Calculated properties

1. BaHgSe2 [Pmc21]: r²SCAN+rVV10 shifted to the HSE06 gap refractive index at 589 nm (along a) 2.73, refractive index at 589 nm (along b) 3.23, refractive index at 589 nm (along c) 3.05
2. Sm2As4O9 [P-1]: r²SCAN shifted to the HSE06 gap refractive index at 589 nm (at 24° from c) 1.94, refractive index at 589 nm (at 35° from a) 1.99, refractive index at 589 nm (at 16° from b) 2.01
3. Ba2BiAt [R-3m]: r²SCAN+rVV10 shifted to the HSE06 gap refractive index at 589 nm (across c) 3.09, refractive index at 589 nm (along c) 3.10
4. TiGeTe6 [C2/m]: r²SCAN+rVV10 shifted to the HSE06 gap refractive index at 589 nm (along b) 3.33, refractive index at 589 nm (at 14° from c) 4.62, refractive index at 589 nm (at 28° from a) 4.18
5. C12H10MgO5S [C2/c]: r²SCAN+rVV10 shifted to the HSE06 gap refractive index at 589 nm (along b) 1.71, refractive index at 589 nm (at 11° from c) 1.76, refractive index at 589 nm (at 35° from a) 1.90
6. PrLuO3 perovskite: r²SCAN shifted to the HSE06 gap refractive index at 589 nm (along a) 2.05, refractive index at 589 nm (along b) 2.00, refractive index at 589 nm (along c) 2.07
7. Sr2AgO2F [R-3m]: r²SCAN shifted to the HSE06 gap refractive index at 589 nm (across c) 1.90, refractive index at 589 nm (along c) 1.86
8. Ag2Bi2PdO6 [C2/m]: r²SCAN shifted to the HSE06 gap refractive index at 589 nm (nearly perpendicular to the ab plane) 2.60, refractive index at 589 nm (at 10° from a) 2.98, refractive index at 589 nm (along b) 3.54
9. CsKZn2Sb2 [P-3m1]: r²SCAN+rVV10 shifted to the HSE06 gap refractive index at 589 nm (across c) 4.13, refractive index at 589 nm (along c) 2.63
10. Na2CuP [Cmcm]: r²SCAN shifted to the HSE06 gap refractive index at 589 nm (along a) 2.71, refractive index at 589 nm (along b) 3.73, refractive index at 589 nm (along c) 2.85
11. Rb3AgI2 [I4/mmm]: r²SCAN+rVV10 shifted to the HSE06 gap refractive index at 589 nm (across c) 2.44, refractive index at 589 nm (along c) 2.05
12. terlinguaite (Hg2OCl): r²SCAN+rVV10 shifted to the HSE06 gap refractive index at 589 nm (along b) 2.18, refractive index at 589 nm (at 11° from a) 2.27, refractive index at 589 nm (at 27° from c) 2.71; vs experiment: refractive index 2.64 (terlinguaite, at 589 nm, biaxial crystal)
13. C14H12Br2HgN2O4 [C2/c]: r²SCAN+rVV10 shifted to the HSE06 gap refractive index at 589 nm (at 24° from a) 1.73, refractive index at 589 nm (along b) 1.76, refractive index at 589 nm (at 39° from c) 2.02
14. K4MnO4 [P-1]: r²SCAN+U shifted to the HSE06 gap refractive index at 589 nm (at 44° from c) 1.74, refractive index at 589 nm (at 14° from a) 1.78, refractive index at 589 nm (at 31° from b) 1.85
15. CsKCuCl4 [P21/m]: r²SCAN+rVV10 shifted to the HSE06 gap refractive index at 589 nm (at 32° from a) 1.69, refractive index at 589 nm (at 42° from c) 1.77, refractive index at 589 nm (along b) 1.87
16. NaMg2NpO6 [R3]: r²SCAN shifted to the HSE06 gap refractive index at 589 nm (across c) 2.10, refractive index at 589 nm (along c) 2.07
17. Nd2H2SeS [P-3m1]: r²SCAN shifted to the HSE06 gap refractive index at 589 nm (across c) 2.89, refractive index at 589 nm (along c) 2.75
18. Sr2Ga2SiO7 [P21]: r²SCAN shifted to the HSE06 gap refractive index at 589 nm (along b) 1.71, refractive index at 589 nm (nearly perpendicular to the ab plane) 1.71, refractive index at 589 nm (at 6° from a) 1.73
19. Ba3Sc2O6 [I4/mmm]: r²SCAN shifted to the HSE06 gap refractive index at 589 nm (across c) 1.97, refractive index at 589 nm (along c) 2.03
20. KH3As4O12 [P1]: r²SCAN shifted to the HSE06 gap refractive index at 589 nm (at 39° from a) 1.69, refractive index at 589 nm (at 47° from b) 1.71, refractive index at 589 nm (at 35° from c) 1.72
21. NaMnSb [P4/nmm]: r²SCAN shifted to the HSE06 gap refractive index at 589 nm (across c) 3.81, refractive index at 589 nm (along c) 3.61
22. LiRu3O8 [P21/c]: r²SCAN shifted to the HSE06 gap refractive index at 589 nm (along b) 4.89, refractive index at 589 nm (at 37° from a) 4.64, refractive index at 589 nm (at 31° from c) 5.32
23. Nd3Si2S8I [C2/c]: r²SCAN shifted to the HSE06 gap refractive index at 589 nm (at 24° from c) 2.53, refractive index at 589 nm (along b) 2.53, refractive index at 589 nm (at 16° from a) 2.55
24. RbVP2S7 [C2]: r²SCAN+rVV10 shifted to the HSE06 gap refractive index at 589 nm (along c) 2.18, refractive index at 589 nm (along b) 2.35, refractive index at 589 nm (perpendicular to the bc plane) 2.40